fifth transition state in the aqueous cleavage of the Si-N bond of SiF2-NH in the ring SiF2NH(SiH2NH)3 (a cluster model of silicon nitride) by water (helped by H3PO4), 3 further explicit waters, etchant at 1 mol/L, associative path; at this point: 2 H transfers; B3LYP-D4/C-PCM; distance between the central Si and the leaving N: 1.937 angstrom; modulus of the imaginary frequency ω_i: 454 1/cm
β-silicon nitride (P63/m, No. 176), pair made of substitutional P on the Si site and the O interstitial (P_Si–O_i), N↑ − N↓ equivalent to 1 μB at q = -2 and 0 μB at q = -3, higher-lying local minimum at q = -2; DD-r²SCAN (remark: it has rearranged away from the named sites; one charge is never the lowest (negative U); from an extrapolated curve; such barriers missed their lab check, and real ones can be far lower); classical hole-capture energy barrier from the crossing of the configuration-coordinate curves, initial charge -3: 1.80 eV
hexagonal molybdenum ditelluride, substitutional Cr on the Mo site (CrMo); r²SCAN+rVV10 (remark: this charge state isn't settled); Cr–Te nearest-neighbour bond length for charge 0: 2.65 angstrom; off-centre displacement of the Cr atom at charge 0: 0.12 angstrom; Cr–Te nearest-neighbour bond length for charge -1: 2.66 angstrom; off-centre displacement of the Cr atom at charge -1: 0.02 angstrom
O(2×2)/Ru(0001) surface with hcp-site O at 1/4 ML coverage, Mo atom (bonded to 3 C, and to O and 3 Ru of the surface) of intact adsorbed Mo(C6H6)2, surface coverage 0.99 nm⁻²; RPBE ΔSCF on r²SCAN+rVV10 geometries (remark: not checked against measurements; partly dissociated, with a bond stretched by over 18%; at best metastable, as a reacted form is lower; a bond of the surface opens; less sure for a transition metal in a compound); shift in Mo 3d5/2 core ionisation energy (binding energy plus adsorbate-free surface work function) relative to molybdenum attached to 12 C in Mo(C6H6)2 gas: 0.59 eV
Zr at the coincidence interface of Ru(0001) with β-Si3N4(0001), one impurity atom per 1.58 nm², near-coincidence match of 25:3 surface cells, in-plane rotation 30°, misfit accommodated by straining Si3N4 2.6% and 2.6%; r²SCAN (remark: this method missed its lab check; an idealized interface, with no sites tried inside the Si3N4; the fracture surfaces are metastable; includes a transfer of charge that parted faces wouldn't have); effect of solute on work of separation, per solute atom, Rice-Wang (positive = cohesion-enhancing, negative = embrittling), Si3N4-side fracture surface carrying the solute: 0.34 eV; change in ideal work of separation per unit area on solute segregation, solute remaining on the Si3N4 surface: 0.03 J/m²
3C-silicon carbide (F-43m, No. 216), substitutional Ga on the C site (GaC), charge state +1, 2 unpaired electrons; PBEsol (remark: rough, as its electronic state depends on the k-points; sensitive to a small gap between the defect's levels); longitudinal force constant Φ_L(Ga–Si) for the 4 Si atoms nearest to Ga: 11.7 eV/Å²
amorphous phase of In-Ga-Zn-O with 3:1:2 cation stoichiometry, O atom (bonded to 2 In and 2 Zn; 2.96 Å from the defect) at an O vacancy (charge 0; the missing O was bonded to 2 In, 1 Ga and 1 Zn; nearest metals In at 1.7 Å, Ga at 1.8 Å, In at 2.7 Å, Zn at 2.7 Å and Ga at 3.6 Å); LAK on r²SCAN geometries (remark: such values missed their lab check; a learned potential made the glass); NQCC C_Q for ¹⁷O: -3.76 MHz
rhombohedral bismuth telluride, substitutional P on the Bi site (PBi); HSE06 (remark: this method missed its lab check); only stable charge state: 0.00 e
alpha-gallium nitride, pair made of substitutional Ge on the Ga site and substitutional Li on the Ga site (GeGa–LiGa), charge +1, spin 1, about C1 symmetry, nucleus: Ge with 4 N at 1.83 to 1.90 Å, part of the defect, 3.87 Å from the atom with the most spin; PBEsol on HSE06 geometries (remark: the isotropic part lacks core polarization); ⁷³Ge Fermi contact hyperfine interaction: 0.56 MHz; ⁷³Ge anisotropic hf coupling A_aniso (A∥ = A_iso + 2A_aniso): -0.04 MHz
AlH2(acac) adsorbed on Al/Cu-terminated η2-CuAl(001) (axes b < c < a), acac: acetylacetonate; optB88-vdW//rev-vdW-DF2 (remark: the same calculation in rev-vdW-DF2 missed its lab check); adsorption energy, with more negative values meaning stronger binding: -2.89 eV; formation energy w.r.t. Al(s) + CH4(g) + H2O(g) + H2(g): 1.00 eV
amorphous phase of In-Ga-Zn-O with 1:3:6 cation stoichiometry, Ga atom (bonded to 4 O; 3.38 Å from the defect) at an O vacancy holding two H (charge 0; as two H on metals; the missing O was bonded to 1 Ga and 3 Zn; nearest metals Ga at 1.6 Å, Zn at 2.1 Å, Zn at 2.2 Å, Zn at 2.7 Å and Zn at 3.4 Å); HSE06 on r²SCAN geometries (remark: such values missed their lab check; a learned potential made the glass); ⁷¹Ga C_Q: -10.1 MHz
Si-alloyed polar Pca2₁ Hf0.25Zr0.75O2 with Si on 3.12% of cation sites, unstressed, one Zr24Hf7SiO64 SQS, +P to −P along the lowest unconstrained path located, 32 f.u. switched; r²SCAN (remark: not checked against measurements); polarisation switching barrier: 6.2 meV per formula unit
C interstitial near the nitrided SiO2–4H-SiC(11-20) interface, distance 0.9 Å into a-SiO2 from interface 2, bonding: 1 N (q = +2), 1 H + 1 O + 2 Si (q = -2); HSE06 (remark: one site in one model; the defect moves or rebonds away from this site; this method missed its lab check; includes rebonding); ε_vert(0 → -1) − E_VBM of 4H-SiC: 3.58 eV; ionic relaxation energy in charge state -1 after a vertical transition from charge state 0: 0.66 eV; ε_vert(-1 → 0) − E_VBM of 4H-SiC: 1.54 eV; ionic relaxation energy in charge state 0 after a vertical transition from charge state -1: 1.38 eV; configuration coordinate displacement ΔQ for the 0/-1 transition: 18.7 amu^½ Å
GeSe with an amorphous structure, reaction Ge-Se + NH3 → Ge-NH2 + H-Se of one molecule with one Ge-Se bond, one representative reaction site, 2.4 Å bond, target Ge linked to 2 Se and 2 Ge, leaving-group Se linked to 2 Ge at 94° to that bond; r²SCAN+rVV10 (remark: not checked against measurements; a learned potential made the glass; other bonds change too); relative energy ΔE of the reactant complex (free gas + empty glass = 0): 0.28 eV
the reaction Hf(MeCp)2(NH3)* → Hf(MeCp)2(NH2)* + H* on Hf/N-terminated HfN(100); rev-vdW-DF2 (remark: this method puts whole depositions too far uphill); surface reaction energy ΔE, each adsorbate in its own cell: -1.99 eV
2H-WSe2:V (P63/mmc, [V] = 6.7×10²⁰ cm⁻³, 4.17% of W sites), layered bulk, neutral dopants in a periodic supercell, undoped r2SCAN+rVV10 lattice parameters, without SOC; LAK on r²SCAN+rVV10 geometries (remark: not checked against measurements); conduction valley energy at k = K + 0.25(H − K) relative to the CBM in the undoped host: 0.262 eV; shift on doping of the conduction valley located 0.25 of the way from K to H relative to the conduction band minimum: -0.030 eV; E_VBM − E_v(K) in the undoped host: 0.222 eV; change on doping in the depth of the valence valley at K below the valence band edge: -0.036 eV
lead atom replacing gallium in a free-standing GaS monolayer; HSE06 (remark: not checked against measurements); formation energy when neutral, from fcc Pb and solid Ga: 2.39 eV
amorphous In-Ga-Zn oxide (In:Ga:Zn = 10:1:1), O atom (neighbours Zn at 1.92 Å (which has 5 O), In at 2.08 Å (5 O), In at 2.33 Å (6 O), In at 2.34 Å (3 O); 3.54 Å from the defect) at an O vacancy with one H 2.1 Å away (charge -1; as H on metal; the missing O was bonded to 3 In and 1 Zn; the metals nearest to the vacant site are In at 1.6 Å, In at 1.8 Å, Zn at 2.4 Å, In at 2.8 Å and In at 3.5 Å); HSE06 on r²SCAN geometries (remark: such values missed their lab check; a learned potential made the glass; it may ionize in a larger cell; metals trap two of the electrons, and in HSE06 such forms are almost never as stable as charge +1); NQCC C_Q for ¹⁷O: 2.12 MHz; quadrupolar asymmetry parameter η_Q: 0.34
monoclinic ZrO2 (P21/c), Hf on Zr's site next to a vacancy of O, charge +2, on the O site with 3 Zr at 2.05 to 2.16 Å, atom: Zr with 6 O at 2.04 to 2.22 Å, 2.3 Å from the defect; r²SCAN ΔSCF (remark: such values missed their lab check, which had only other elements); Zr 3d BE shift vs. pristine crystal: 0.47 eV; initial-state contribution to the Zr 3d core-level shift relative to the perfect crystal: 0.47 eV; final-state contribution to the Zr 3d core-level shift relative to the perfect crystal: 0.00 eV
B1 magnesium oxide, substitutional Os on the Mg site (OsMg), charge +3, spin 3/2, about Oh symmetry, nucleus: O with 1 Os at 1.96 Å and 5 Mg at 2.17 to 2.33 Å, 1.96 Å from the atom with the most spin, mean of 6 alike; DD-PBE0 on HSE06 geometries; a_iso(¹⁷O): -4.01 MHz; A_dip(¹⁷O) (A∥ = A_iso + 2A_dip): 4.28 MHz; C_Q(¹⁷O): -4.15 MHz; site spin magnetisation (Voronoi-cell integration): 0.134 electrons
bare Co(0001) surface, surface Co atom (bonded to 9 Co, and to Cl of the adsorbate; 0.1 Å above the adsorbate-free surface's top heavy atom; one of 3 alike) beside the adsorbed product of the step MoO2Cl2 → MoO2Cl* + Cl*, surface coverage 1.19 nm⁻²; r²SCAN ΔSCF on r²SCAN+rVV10 geometries (remark: its lab check passed, but had no case like this; the product may have lower forms; about the mean of a spin-split line); Co 2p3/2 binding energy shift relative to the substrate peak: -0.15 eV; Co 2p3/2 CLS in the initial-state approximation, relative to the substrate peak: -0.18 eV; ΔBE_final(Co 2p3/2) vs. substrate peak: 0.03 eV
gas-phase dissociative electron attachment e⁻ + Nb(O)H(OiPr)2 → NbO(OiPr)2⁻ + H; r²SCAN-D4//ωB97X-D3(BJ) (remark: not checked against measurements); minimum energy thermochemically required for the reaction at 0 K: 2.40 eV
low-cristobalite SiO2 (101) facet terminated by single silanols at 4.9/nm², C atom (in C9H23HfN2O; bonded to 3 H and C; one of 4 alike) of the adsorbed product of the step O-Hf(NEtMe)3* + iPrOH → O-Hf(NEtMe)2(OiPr)* + HNEtMe (earlier: Hf(NEtMe)4 binds at O-H and loses NEtMe as HNEtMe), surface coverage 0.61 nm⁻²; HSE06 ΔSCF on r²SCAN+rVV10 geometries (remark: not checked against measurements; the product may have lower forms); core-level C 1s binding-energy shift relative to C bonded to 3 H and C in gaseous iPrOH, a mean over 2 such atoms: -0.74 eV
hydroxylated m-HfO2(-111) slab with 2.3 singly coordinated and 2.3 bridge-bonded OH groups per nm² of surface, C atom (in C3NiO3; bonded to O and Ni, and to Hf of the surface) of the adsorbed product of the step Ni(CO)4 → Ni(CO)3* + CO, surface coverage 0.76 nm⁻²; PBEsol ΔSCF on r²SCAN+rVV10 geometries (remark: not checked against measurements; the product may have lower forms; less sure, as electrons probably drifted into a level that the hole pulls down); ΔBE(C 1s) vs. C bonded to O and Ni in Ni(CO)4(g): -1.70 eV